Simulation summary

Crystal & Space group & System & Theory & Average volume per atom [Å³ per atom] \\
\hline
Ag2STe2 & C2/m & - & r2SCAN+rVV10 & 26.8 \\
GaVO4 (gallium vanadate) & P3121 & - & r2SCAN+U & 15.4 \\
In3GaN4 & I-42m & - & HSE06+D3 & 14.0 \\
WMoO6 & P21/m & - & r2SCAN+U+rVV10 & 12.3 \\
Cu3Ir2O24Pt3Ru4 & Cmmm & - & r2SCAN meta-GGA & 10.5 \\
ordered K0.5Na0.5Nd2Co2Si2 & P4mm & - & r2SCAN+rVV10 & 23.6 \\
HRu16Si16 & I4/mmm & nonmagnetic calculation & r2SCAN meta-GGA & 12.1 \\
I2Mg2S & P-3m1 & - & r2SCAN+rVV10 & 26.8 \\